First-principles data

crystal	case	functional	remark	result
(010) 180° domain wall in orthorhombic Pca21 HfO2	with the tetragonal pattern reversed and the polar layers in register, which is locally Pbca, strained across the polar axis by 0% along a and -3% along b	LDA on r²SCAN+rVV10 geometries	not checked against measurements	domain wall formation energy per unit area -78.3 mJ/m²; domain-wall migration barrier for a one-step shift of the whole wall, with O staying in its cation tetrahedron 618.5 mJ/m²
180° DW on (21-30) in wurtzite-type CuBr	an IDB* with a kink every 2½ cells, whose step moves those kinks, at -3% biaxial strain across the polar axis	LDA on r²SCAN+rVV10 geometries	not checked against measurements; the cell's two walls may interact; the functionals may have ended in unlike forms of the wall; a lower form on the path isn't counted	domain wall formation energy per unit area -5.7 mJ/m²
the 180° domain wall on (010) in polar orthorhombic (Pca21) Zr0.806Ti0.194O2	with the tetragonal pattern kept and the polar layers in register, one random arrangement of 216 sites	r²SCAN on r²SCAN+rVV10 geometries	not checked against measurements; the walls aren't all flat	domain wall formation energy per unit area 55 mJ/m²
(010) 180° domain wall in orthorhombic Pca21 Hf0.911Si0.089O2	with the tetragonal pattern reversed and the polar layers in register, which is locally Pbca, one random arrangement of 168 sites	LDA on r²SCAN+rVV10 geometries	not checked against measurements	domain wall formation energy per unit area 4 mJ/m²
(110) 180° domain wall in orthorhombic Pca21 Hf0.75Zr0.25O2	a twin that exchanges a and b, by the operation (b,-a,-c), cations ordered with one Zr in each 12-atom cell	PBEsol	not checked against measurements; the cell's two walls differ	domain wall formation energy per unit area 513.8 mJ/m²; domain-wall migration barrier for a one-step shift of the whole wall, with O staying in its cation tetrahedron 96.7 mJ/m²